Crystal  Symmetry  System  Functional  Result
Mg2Ni2Ti  I4/mmm  -  r2SCAN meta-GGA  density 4.58 g cm⁻³; decomposition energy (negative if stable) 22 meV per atom; E_coh 3.75 eV/atom; D(E_F) 0.58 per eV per atom
Ca2LaO6V  Cmc2_1  -  r2SCAN meta-GGA  density 4.14 g cm⁻³; decomposition energy (negative if stable) -21 meV per atom; E_coh 6.26 eV/atom
BaPdAs  P63/mmc  (10-12) surface  r2SCAN meta-GGA  γ_surf 0.7 J/m²
B2O6PbSn  R-3  -  r²SCAN+rVV10, averaged at 300 K  average effective mass of holes 2.06 m₀
VN-gated HfO2/SiO2 bilayer (2.1 nm/0.7 nm) containing 1 cap-plane Ga along with 3 O-plane and 4 contact-plane vacancies  -  -  Ours   (PBE)  gate voltage at threshold 0.387 V; base-10 logarithm of the gate leakage current density -5.72 A/cm²; channel charge density 4.33 10¹²/cm²; EWF 4.60 eV; W_sep 7.57 J/m²
BO3Tl(10-12)  P6_322  -  r²SCAN+rVV10  ionisation energy I at the semilocal level 6.74 eV; semi-local DFT electron affinity (EA) 5.80 eV
B2 TiZn(210)  -  -  r²SCAN+rVV10  work function 4.2 eV
F32MoSn7  P4/mmm  -  optB86b-vdW  volume per atom 13 Å³ per atom
B2O6ScSm  R-3  -  r2SCAN meta-GGA  elongation of the equilibrium crystal shape 1; ECS flatness 1.09; area fraction of the dominant facet family in the Wulff shape 54 %; area-weighted mean surface energy from the Wulff construction 0.89 J/m²; E_f of a 5 nm nanoparticle -3.203 eV/atom; equilibrium morphology sphericity 0.90
4H-SiC, doped with 10^20.2 cm⁻³ Al, grown at 2200 °C with anion share 1  -  -  HSE06 with charged-cell correction  acceptor ionization energy 0.213 eV
CuAu-ordered AlCuSe2(001)  -  -  DD-RSH-CAM, with the vacuum from r²SCAN+rVV10  depth of the valence band maximum below the vacuum level from DD-RSH-CAM 5.74 eV; DD-RSH-CAM electron affinity 3.01 eV
Si: the Si(001) surface with 3 O and 1 H added, structure 453823  -  -  Ours   (PBEsol)  E_rel (start = 0) -6.26 eV
LuNbO6Pb2  R3  -  r2SCAN meta-GGA  volume per atom 14 Å³ per atom
Cl2F2Hf  I4/mmm  -  r²SCAN+rVV10  separation ΔE between the top valence band and the next lower band at the hole band edge 0.00 eV; minimum energy separation to the next conduction band for states near the CBM 0.70 eV; smallest separation ΔE_min to the next band for near-edge hole states 0.00 eV
LaO4Pa  P4/mmm  -  HSE06 hybrid DFT  calculated VBM–CBM gap 3.9 eV
F2OTa(001)  Cmmm  atoms: as cut  r²SCAN+rVV10  ionisation energy I at the semilocal level 6.55 eV; semi-local DFT electron affinity (EA) 6.23 eV